DFT results

Formula, System, Functional, Remark, Alloy formation energy referenced to the corresponding Bi5SbTe9 and Bi5SbSe9 sheets [meV per atom]
Bi5SbTe8Se, sheet, DFT (LDA), doubtful: it includes the strain energy of another functional's geometry, 6.720
Bi5SbTe2Se7, two-dimensional crystal, PET-OMat-S (machine-learned potential), -, 20.55